Computed values

HSE06 hybrid DFT gives chalcopyrite MgGeP2 a calculated smallest direct gap of 2.127 eV. In experiments on MgGeP2 (sphalerite, F-43m), the band gap is 2.0 eV.
DFT (PBEsol) predicts that Si3Ge2Sn [I-4m2] (remark: doubtful: the gap is so narrow that the bands may be crossed or inverted) has a calculated smallest direct gap of 0.122 eV.
r2SCAN meta-GGA gives SrCaAuSb [F-43m] (+1.5% uniaxial strain along [100]) a calculated smallest direct gap of 0.776 eV.
HISS+SOC predicts that Cs3Rb5Te4 [Pm] has a calculated smallest direct gap of 2.537 eV.
MS2 predicts that CdHgZn2Se4 [Cm] (-2% uniaxial strain along [100]) has a calculated smallest direct gap of 0.620 eV.
r2SCAN meta-GGA gives ZnSe [P3m1] a calculated smallest direct gap of 1.891 eV. Measurements on ZnSe (F-43m) find a band gap of 2.6 eV (300 K).
GW (G0W0 from r2SCAN) predicts that K3AuC4N4 [R3c] has a calculated smallest direct gap of 7.070 eV.
HSE06+D3 gives BSeF [Amm2] a calculated smallest direct gap of 3.518 eV.
DFT (PBEsol) predicts that fergusonite LuNbO4 [C2/c] (+2% biaxial strain in the (001) plane, other dimensions held) has a calculated smallest direct gap of 3.663 eV.
SCAN+rVV10 predicts that zinc-blende CdS [F-43m] (+4.5% shear strain between [110] and [001]) has a calculated smallest direct gap of 1.357 eV. Experimentally, unstrained CdS (sphalerite, F-43m) has a band gap of 2.4 eV.
DSH predicts that zinc-blende AlAs [F-43m] (-2% biaxial strain in the (111) plane) has a calculated smallest direct gap of 3.196 eV. In experiments on unstrained AlAs (F-43m), the smallest direct gap is 3.13 eV (Gamma-Gamma).
r2SCAN0 predicts that In6P4SbAs [Cm] (-1.5% biaxial strain in the (010) plane) has a calculated smallest direct gap of 1.480 eV.
DFT-LDA gives Cs2Na3LiSbAs [Pm] a calculated smallest direct gap of 0.456 eV.
HSE06 hybrid DFT predicts that Cs2CaMgF6 [Fm-3m] has a calculated smallest direct gap of 9.484 eV.
r2SCAN meta-GGA predicts that ScIn2AlO6 [C2/m] has a calculated smallest direct gap of 2.172 eV.
DFT (PBEsol) predicts that Ba4As2HBr [R-3m] has a calculated smallest direct gap of 1.191 eV.
rMGGAC gives Al2Se5 [I4/m] (+1% uniaxial strain along [100]) a calculated smallest direct gap of 2.422 eV.
HSE06+D3(BJ) gives Ti2Sn3S4Se6 [P3m1] a calculated smallest direct gap of 0.353 eV and a hole mass (harmonic mean over directions) of 0.196 m_e.
HSE06 hybrid DFT predicts that Zn2HgPI3 [Pm] has a calculated smallest direct gap of 2.298 eV and a hole mass (harmonic mean over directions) of 0.534 m_e.
r2SCAN meta-GGA gives SiGe [R-3m] (+0.75% biaxial strain in the (0001) plane) a calculated smallest direct gap of 0.712 eV.
HSE06 hybrid DFT gives half-Heusler ZrPdSn a calculated smallest direct gap of 1.478 eV.
DFT (PBEsol) gives RbSiH2 [C2] (+2% biaxial strain in the (100) plane) a calculated smallest direct gap of 2.261 eV.
HSE06 hybrid DFT predicts that BeZnSe2 [Pna21] (at 6 GPa) has a calculated smallest direct gap of 3.931 eV.
HISS predicts that IrN2 [P21/c] (-1.2% biaxial strain in the (010) plane) has a calculated smallest direct gap of 2.403 eV, an energy relative to the unstrained cell of 8.891 meV/atom and a mean in-plane stress, positive in tension of -13.80 GPa.